{"compound": "Sr2Pt7Ga12", "space_group": "P-6", "system": "interstitial Li", "method": "r2SCAN", "insertion voltage for a single Li atom [V]": -0.02, "excess volume of the cell with one added Li atom over the pristine cell [Å³]": 17.6, "change in total cell magnetisation on addition of one lithium atom [Bohr magnetons]": 0.00}
{"compound": "NiAs-type NiS", "system": "Li interstitial defect", "method": "r2SCAN", "remark": "with one Ni atom pushed out of its site", "insertion voltage for a single Li atom [V]": -0.04, "excess volume of the cell with one added Li atom over the pristine cell [Å³]": 12.9}